Computed values

1. monoclinic ZrO2 (P21/c), Ca-on-Zr substitution neighboring a Ta-on-Zr substitution, charge -2, spin 1/2, about C1 symmetry, nucleus: Ta with 7 O at 1.97 to 2.25 Å, part of the defect and with the most spin: r2SCAN on HSE06 geometries (remark: transition-metal guests' couplings missed their lab check; the orbital term is left out, and may be large; the isotropic part lacks core polarization; in a test radical the isotropic part was over 25% off the all-electron value) axial component b of the ¹⁸¹Ta hyperfine tensor (A∥ = A_iso + 2b) -52.4 MHz